Computed values

When a C atom (in CH3; bonded to 3 H, and to Si of the surface) of reacted ZnMe2 (split into CH3Zn (on Ni and Si) and CH3 (on Si)) on bare Pnma-NiSi(010) (shortest cell edge along b) (coverage 0.89 per nm²) is calculated with r2SCAN on r2SCAN+rVV10 geometries (remark: the thin slab distorts; the surface is metastable, as it has a lower form; other products may be lower), the Bader atomic charge q(C) in the electronic ground state is -0.70 e, the final-state Bader charge of C, including the core-hole charge is -1.41 e and the increase in the adsorbate's Bader electron population with the core hole (an overestimate of the charge transfer) is 0.46. We ran HSE06 on r2SCAN geometries on migration of the copper interstitial in V2N (P-31m, #162) (remark: not checked against measurements; a hybrid on so coarse a k-mesh is unreliable in a metal) and found that its barrier to migration parallel to the (001) plane is 1.49 eV. When nitrogen at an interstitial site paired with nitrogen at an interstitial site (N_i–N_i) in diamond cubic Si (charge 0, C2h symmetry, atom: the other of the defect's two N, with 3 Si as neighbours) is calculated with r²SCAN, the maximum eigenvalue of the atom's 3×3 on-site Hessian block (all other atoms frozen) is 47.4 eV/Å², the self-force constant along the middle principal axis with the rest of the lattice frozen is 22.1 eV/Å² and the smallest eigenvalue of the on-site force-constant matrix with all other atoms held fixed is 4.42 eV/Å². We ran LAK on r2SCAN geometries on an In atom (with a share of the trapped electrons; neighbours O at 2.28 and 2.30 Å; nearest metal Zn at 3.41 Å; 3.56 Å from the defect) at interstitial H (charge -1; as a hydroxyl; nearest metals Ga at 2.3 Å, In at 2.6 Å, Zn at 3.0 Å, Ga at 3.1 Å and In at 3.1 Å) in a-InGaZnO4 (low density, 4.75 g/cc) (remark: such values missed their lab check, which had only other elements; a learned potential made the glass; metals trap two of the electrons, and in HSE06 such forms are almost never as stable as charge +1) and found that its indium-115 quadrupolar coupling C_Q is 291 MHz and its quadrupolar asymmetry parameter ηQ is 0.25.